Crystal  Space group  Case  Theory  Remark  Result
Ta₃Ti₂V₂C₇  R3̄m  Ge(C) (next to 3 Ta and 3 Ti), 14.3% Ge doping  GGA-PBEsol  -  DOS near EF (about ±0.4 eV) 0.421 states/eV per atom
NbFe₄B₂  Cmmm  (100) facet, film 8.4 angstroms in thickness  r²SCAN  doubtful  work function φ 4.48 eV
Y₂CN₂O₂  P3̄m1  (112̄0) facet, film 7.4 angstroms in thickness  GGA-PBEsol  -  theoretical VBM–CBM gap 3.19 eV
Cr₂TeO₆  P4₂/mnm  (001) facet, film 13.7 angstroms in thickness  HSE  -  mean nearest-neighbor separation 1.838 Å; slab thickness between the outermost nuclei 13.44 Å